First-principles data

- kesterite Cu<sub>2</sub>S<sub>4</sub>SnZn, neutral Sn<sub>S</sub> defect, 32-atom cell, from the pure elements: SevenNet-l3i5 (machine-learned potential) defect formation enthalpy ΔH<sub>f</sub> 1.81 eV
- Ga3AlAs3Sb [Pm], neutral Sb interstitial, 32-atom cell, from the pure elements: DFT-PBEsol (remark: doubtful) defect formation enthalpy ΔH<sub>f</sub> 2.94 eV
- orthorhombic Ga<sub>4</sub>In<sub>2</sub>P<sub>3</sub>Sb<sub>3</sub> [#25], neutral Ga<sub>Sb</sub> defect (site 2 of 2), 24-atom cell, from the pure elements: r²SCAN+SOC (remark: doubtful: it includes the strain energy of another functional's geometry) defect formation enthalpy ΔH<sub>f</sub> 0.97 eV
- tetragonal AlGaMn<sub>2</sub>Sn<sub>2</sub> [#99], neutral Vac<sub>Sn</sub> defect (next to 4 Al, 1 Ga and 4 Mn), 24-atom cell, from the pure elements: SevenNet-l3i5 (machine-learned potential) defect formation enthalpy ΔH<sub>f</sub> 1.55 eV
- tetragonal Ba<sub>3</sub>HfO<sub>9</sub>Pb<sub>2</sub> [#123], neutral Vac<sub>Pb</sub> defect, 30-atom cell, from the pure elements: MACE-MPA-0 (machine-learned potential) defect formation enthalpy ΔH<sub>f</sub> 7.24 eV
- MnS [R-3m], neutral Mn vacancy, 28-atom cell, Mn-rich: DFT-PBE defect formation enthalpy ΔH<sub>f</sub> 1.02 eV
- hexagonal Pt<sub>2</sub>Sn<sub>3</sub> [#194], neutral Vac<sub>Sn</sub> defect (6-fold site), 30-atom cell, Pt-rich: DFT-PBEsol defect formation enthalpy ΔH<sub>f</sub> 1.21 eV
- Ga3As2Sb [P3m1], neutral Sb-on-As antisite (site 2 of 4), 36-atom cell, from the pure elements: DFT (LDA) (remark: doubtful: it includes the strain energy of another functional's geometry) defect formation enthalpy ΔH<sub>f</sub> 0.10 eV
- trigonal AsGa<sub>2</sub>Sb [#156], neutral As<sub>i</sub> defect, 36-atom cell, from the pure elements: DFT (LDA) (remark: doubtful: it includes the strain energy of another functional's geometry) defect formation enthalpy ΔH<sub>f</sub> 2.02 eV
- β-O<sub>7</sub>Si<sub>2</sub>Y<sub>2</sub>, neutral Vac<sub>O</sub> defect (site 1 of 3), 33-atom cell, from the pure elements: DFT-PBEsol defect formation enthalpy ΔH<sub>f</sub> 6.14 eV
- SiGe [Cm], neutral Ge vacancy (site 5 of 6), 36-atom cell, Ge-rich: DFT-PBEsol defect formation enthalpy ΔH<sub>f</sub> 3.11 eV
- triclinic AgAu<sub>2</sub>I<sub>8</sub>Li [#2], neutral Vac<sub>Au</sub> defect (site 2 of 2), 24-atom cell, from the pure elements: PET-OMat-S+D3(BJ) (machine-learned potential) defect formation enthalpy ΔH<sub>f</sub> 0.98 eV
- Ta2NbN3 [P-62c], neutral Ta-on-Nb antisite, 36-atom cell, from the pure elements: DFT-PBEsol defect formation enthalpy ΔH<sub>f</sub> -0.04 eV
- tetragonal K<sub>2</sub>NbO<sub>6</sub>Ta [#123], neutral Vac<sub>O</sub> defect (next to 2 Ta), 30-atom cell, from the pure elements: MACE-MPA-0 (machine-learned potential) defect formation enthalpy ΔH<sub>f</sub> 5.10 eV
- rhombohedral HgSeTeZn [#160], neutral Te<sub>Zn</sub> defect, 28-atom cell, from the pure elements: DFT (LDA) (remark: doubtful) defect formation enthalpy ΔH<sub>f</sub> 1.80 eV
- hexagonal NbTe<sub>4</sub>W [#187], neutral Vac<sub>Te</sub> defect (next to 3 Nb), 24-atom cell, from the pure elements: PET-MAD-S 1.6 (machine-learned potential) (remark: doubtful: it includes the strain energy of another functional's geometry) defect formation enthalpy ΔH<sub>f</sub> 2.20 eV
- monoclinic Hf<sub>2</sub>Se<sub>6</sub>Zr [#12], neutral Vac<sub>Se</sub> defect (next to 1 Hf and 2 Zr), 27-atom cell, from the pure elements: MACE-MPA-0+D3(BJ) (machine-learned potential) defect formation enthalpy ΔH<sub>f</sub> 2.57 eV
- triclinic HfN<sub>2</sub>Zr [#2], neutral Vac<sub>N</sub> defect (next to 4 Hf and 2 Zr), 32-atom cell, from the pure elements: DFT (r2SCAN) (remark: doubtful: it includes the strain energy of another functional's geometry) defect formation enthalpy ΔH<sub>f</sub> 3.48 eV
- NaLiBa6N2 [P-6m2], neutral Ba interstitial, 30-atom cell, from the pure elements: DFT-PBEsol defect formation enthalpy ΔH<sub>f</sub> 1.05 eV
- monoclinic Ge<sub>2</sub>SSe<sub>3</sub>Sn<sub>2</sub> [#6], neutral Vac<sub>Ge</sub> defect (site 2 of 4), 32-atom cell, from the pure elements: r²SCAN+rVV10 defect formation enthalpy ΔH<sub>f</sub> 1.39 eV
- BaO2 [Pnma], neutral O vacancy (site 1 of 2), 24-atom cell, O-rich: DFT-PBEsol (remark: doubtful: it includes the strain energy of another functional's geometry) defect formation enthalpy ΔH<sub>f</sub> 0.65 eV
- monoclinic AlAsIn<sub>3</sub>P<sub>3</sub> [#6], neutral Vac<sub>In</sub> defect (site 1 of 3), 32-atom cell, from the pure elements: PBE+D3(BJ) (remark: doubtful: it includes the strain energy of another functional's geometry) defect formation enthalpy ΔH<sub>f</sub> 4.37 eV
- GaAlP2 [R3m], neutral O interstitial, under +4.5% of biaxial strain in the (0001) plane ({111} on the underlying cubic axes), 28-atom cell, from the pure elements: SevenNet-0 (machine-learned potential) defect formation enthalpy ΔH<sub>f</sub> -1.65 eV
- orthorhombic BaN<sub>8</sub>OSi<sub>6</sub> [#44], neutral Vac<sub>Si</sub> defect (next to 3 N and 1 O), 32-atom cell, from the pure elements: PET-OMat-S (machine-learned potential) defect formation enthalpy ΔH<sub>f</sub> 11.07 eV
- β-AlGaO<sub>3</sub>, neutral Vac<sub>Al</sub> defect, 30-atom cell, from the pure elements: DFT (LDA) defect formation enthalpy ΔH<sub>f</sub> 13.16 eV
- NbWMo2Se8 [P-6m2], neutral W-on-Mo antisite, 36-atom cell, from the pure elements: rev-vdW-DF2 defect formation enthalpy ΔH<sub>f</sub> 0.38 eV
- orthorhombic AlAu<sub>4</sub>Ga<sub>7</sub> [#38], neutral Ga<sub>Au</sub> defect (next to 8 Ga), 24-atom cell, from the pure elements: PET-OMAD-S (machine-learned potential) defect formation enthalpy ΔH<sub>f</sub> 0.81 eV
- tetragonal Al<sub>2</sub>Ru [#139], neutral Al<sub>Ru</sub> defect, 27-atom cell, Al-rich: DFT-PBEsol (remark: doubtful: it includes the strain energy of another functional's geometry) defect formation enthalpy ΔH<sub>f</sub> 0.47 eV
- orthorhombic F<sub>4</sub>HgMg [#65], neutral Vac<sub>F</sub> defect (2-fold site), under -0.8% of biaxial strain in the (100) plane ({110} on the underlying tetragonal axes), 24-atom cell, from the pure elements: SevenNet-0 (machine-learned potential) defect formation enthalpy ΔH<sub>f</sub> 2.86 eV
- cubic Al<sub>4</sub>CoNi<sub>3</sub> [#229], neutral B<sub>i</sub> defect, 32-atom cell, from the pure elements: DFT-PBE (remark: doubtful: it includes the strain energy of another functional's geometry) defect formation enthalpy ΔH<sub>f</sub> 2.94 eV
- monoclinic C<sub>6</sub>Hf<sub>2</sub>NbTi<sub>3</sub> [#12], neutral Vac<sub>Ti</sub> defect (site 2 of 2), 24-atom cell, from the pure elements: DFT-PBE defect formation enthalpy ΔH<sub>f</sub> 8.47 eV
- hexagonal NbSe<sub>4</sub>W [#187], neutral Vac<sub>Nb</sub> defect, 24-atom cell, from the pure elements: rVV10 defect formation enthalpy ΔH<sub>f</sub> 3.66 eV